crystal; case; method; remark; log10 of the equilibrium fractional coverage of the molecular (non-dissociated) precursor state at 250 °C, ignoring its reactions
bare W(110); "H2O adsorbed on a full inhibitor layer of pyrrole (bound by pyrrole → C4H4N* + ½ H2; 4.7 per nm²), 1.48 nm² cell, gas at 10 Pa"; transition-state theory on optB88-vdW//r2SCAN+rVV10; r2SCAN+rVV10 missed its lab check on layers' densities and losses; -6.9
a-HfO₂ slab with 6.7 surface OH per nm²; "(cyclopentadienyl)indium adsorbed on a full inhibitor layer of (dimethylamino)trimethylsilane (bound by SiMe3(NMe2) + H* → SiC3H9* + C2H7N; 2.5 per nm²), less one molecule per cell,, cell footprint 1.19 nm², gas pressure set to 10 Pa"; transition-state theory on rev-vdW-DF2//r2SCAN+rVV10; "not checked against measurements; one patch of a glass that a learned potential made; with estimated vibrations"; -7.1
bare Ru(0001); "tricarbonyl(trimethylenemethane)ruthenium adsorbed on a full inhibitor layer of 1-hexene (bound by BuCHCH2 → C6H11* + ½ H2; 4.4 per nm²), less one molecule per cell,, 1.57 nm² cell, gas at 10 Pa"; transition-state theory on r2SCAN+rVV10; "not checked against measurements; it binds more strongly between the inhibitors; rates may be too high at low temperature; with estimated vibrations"; -5.0
clean (100)-oriented TiN surface; "tricarbonyl(trimethylenemethane)ruthenium adsorbed on a full inhibitor layer of acetone (bound by acetone → C3H5O* + ½ H2; 3.4 per nm²), cell footprint 1.78 nm², gas pressure set to 10 Pa"; transition-state theory on rev-vdW-DF2//r2SCAN+rVV10; "not checked against measurements; its electronic state is in doubt; with estimated vibrations"; -11.2